Computed values

Formula & System & Theory & Remark & Formation energy with H2(g) as the reference state [eV] & Adsorption energy difference from the bare surface (positive if weaker) [eV] \\
\hline
atomic H adsorbed on Ru(0001) precovered with 5.9 CO per nm² & 1.02 nm² cell & optB88-vdW//rev-vdW-DF2 & the same calculation in rev-vdW-DF2 missed its lab check on clean surfaces & -0.49 & 0.06 \\